First-principles data

crystal & space group & case & theory & remark & result \\
\hline
ordered GeSe$_{0.25}$S$_{0.75}$ & P$\bar{1}$ & substitutional Cu on the Ge site (Cu$_{\mathrm{Ge}}$), ordered alloy phase, 2i site with 2 S and 1 Se in the first coordination shell, ⟨d⟩ = 2.48 Å, atoms exchanged with pure-element reservoirs & r2SCAN+rVV10 with HSE06 band edges & not checked against measurements & midgap formation energy 0.10 eV; most stable charge state with the Fermi level at midgap -1 e \\
the aqueous cleavage of the Si-O bond of SiF3-OHf(OH)3 (a cluster model of a silicate of Hf) by water & - & 3 further explicit waters, in pure water, associative path & ωB97M-V/C-PCM//B3LYP-D4 & this method missed its lab check; the change with temperature is unreliable; the metal has fewer neighbors than in many solids, so may react far more easily than its film; the metal may hold too few waters; forms with a further bridge, which can be much lower, were left out & log10 of the reaction rate per bond in 1/s from the Eyring equation for pure water at 80 °C 5.1; log10 of the reaction rate per bond in 1/s from the Eyring equation for pure water at 160 °C 6.3 \\
Hf(NH$_{3}$)I$_{4}$*-to-Hf(NH$_{2}$)(HI)I$_{3}$* step over the Hf/N-terminated HfN(100) facet & - & - & harmonic transition-state theory on rev-vdW-DF2 & this method missed its lab check on barriers & base-10 logarithm of the forward reaction rate constant in s⁻¹ at 200 °C -2.5; base-10 logarithm of the forward reaction rate constant in s⁻¹ at 300 °C 0.0; base-10 logarithm of the forward reaction rate constant in s⁻¹ at 400 °C 1.8; lg(k$_{rev}$/s⁻¹) at 300 °C 10.2 \\
reaction Mo((CH3)3CN)2(N(CH3)2)* → Mo((CH3)3CN)(N(CH3)2)* + (CH3)3CN* on Si-terminated Mo5Si3(110) & - & - & rev-vdW-DF2 & - & molybdenum-nitrogen distance in the activated complex (bond being broken) 2.74 Å; ν$_{imag}$ of the transition state (magnitude, slab frozen) 107 1/cm; net atomic Bader charges summed over the adsorbate in the transition state -1.69 e; change in forward activation energy on including zero-point energy -0.05 eV \\
reaction HCOOH* → HCO* + OH* on Ir(211) precovered with 1.6 hfac per nm² & - & 1.82 nm² cell, hfac: hexafluoroacetylacetonate & harmonic transition-state theory on RPBE//rev-vdW-DF2 & the barrier may be too high, as the path starts above the reactants' lowest state; any barrier to entering the layer is left out & log10(reaction probability per collision from the gas) at 300 °C, site blocking by the layer ignored -10.1 \\
4H-SiC & P6$_{3}$mc & substitutional Ag on the Si site (Ag$_{\mathrm{Si}}$), 4H polytype, charge +1, spin 1, on the hexagonal site of Si, about C1 symmetry, nucleus: Si with 4 C at 1.85 to 1.88 Å, 1.85 Å from the atom with the most spin & r2SCAN on HSE06 geometries & - & spin density integrated over the atom's Voronoi cell 0.007 electrons \\
the reaction CH2C(O)CHC(CH2)O* → CH2C(O)CHC(CH)O* + H* on Al/Ru-terminated RuAl(110) & - & - & harmonic transition-state theory on r2SCAN+rVV10//rev-vdW-DF2 & the same calculation in rev-vdW-DF2 missed its lab check on barriers; the slab's lower magnetic state isn't used & base-10 logarithm of the forward reaction rate constant in s⁻¹ at 200 °C 12.2; base-10 logarithm of the forward reaction rate constant in s⁻¹ at 300 °C 12.4; base-10 logarithm of the forward reaction rate constant in s⁻¹ at 400 °C 12.5; log₁₀(k_−1/s⁻¹), reverse step, per site with θ = 1 for each reacting adsorbate, T = 300 °C 8.1 \\
monoclinic ZrO2 & P21/c & C on O's site next to Ta on Zr's site, charge -1, on the O site with 4 Zr at 2.15 to 2.27 Å, atom: Ta with 1 C at 1.98 Å and 6 O at 2.01 to 2.27 Å, part of the defect & r2SCAN ΔSCF & such values missed their lab check, which had only other elements; the frozen core may make Ta's shifts 10 to 20% too large & Ta 4f core-level shift with respect to Ta_Zr in the +1 charge state -1.90 eV; initial-state Ta 4f binding-energy shift with respect to the Ta_Zr defect with charge +1 -1.55 eV; final-state component of the Ta 4f CLS (vs. Ta_Zr with q = +1) -0.35 eV \\